First-principles data

Fe₃Mn(0001) surface (P6₃/mmc), top layer Fe3Mn, then Fe3Mn by r²SCAN → isotropic part of the surface stress tensor (positive for tension) 0.7 N/m
MnInO3 (P63/mmc), (10-10) surface, ending in MnO2 over In2O2 by r2SCAN+U → local moment on the manganese atoms nearest the surface 3.21 Bohr magnetons
NbTa₃Li₄O₁₂ (R3), Li vacancy diffusion, ion charge: 1, path: the easiest by r2SCAN on a learned potential's paths → barrier height for migration 1.30 eV
AlGaSr₂Se₅ (Cmc2₁), Pr-for-Sr substitution, 4a (0, 0.12, 0.38) by r2SCAN+rVV10 with HSE06 band edges (remark: 4f levels left out) → trap level E_t − E_v (+/0) 2.24 eV, trap depth E_c − E_t (+/0) 0.03 eV
Ga₄SiO₈ (C2/m), native O interstitial by r2SCAN with HSE06 band edges → trap level E_t − E_v (+/0) 1.80 eV, trap depth E_c − E_t (+/0) 2.79 eV, trap level E_t − E_v (0/2−) 2.12 eV, trap depth E_c − E_t (0/2−) 2.48 eV
ordered zinc-blende SiGe, interstitial Pt diffusion, neutral by RPA+ on HSE06's orbitals → 3D migration barrier 0.52 eV
alpha-zirconium monosilicide(001) surface, top layer ZrSi, then ZrSi by r²SCAN → E_vac − E_F 3.5 eV
Nb₄BC₂ (Cmcm), B_Nb–Nb_B double antisite, charge: 0 by r²SCAN → antisite pair formation energy (nearby sites) 9.09 eV